DFT results

## clean (0001) surface of ruthenium, reaction AlMe3 → AlMe2* + Me* (AlMe3 = trimethylaluminium) at a full inhibitor layer of bis(dimethylamino)dimethylsilane (bound by SiMe2(NMe2)2 → SiC6H17N2* + ½ H2; 1.9 per nm²), less one molecule per cell,, in-plane cell area 1.57 nm²
r2SCAN+rVV10 results
remark: an unconfirmed saddle
d_TS(Al–C), reacting atoms: 3.72 angstrom
d_TS(Al–Ru), reacting atoms: 2.64 angstrom
d_TS(C–Ru), reacting atoms: 2.30 angstrom